Sr2CdAs2 in Cmc2_1, (100)-oriented surface, 4.4 Å film by HSE => average nearest-neighbor distance 2.827 Å, film thickness t from the outermost nuclear positions 3.429 Å, smallest interatomic separation 2.718 Å
Ga3Al3P4Sb2 in Cm, neutral point defect Sb_P (site 3 of 4), 36-atom cell by HSE => computed widest band gap in the vicinity of the Fermi level 1.439 eV, computed electronic gap between occupied and empty levels 1.439 eV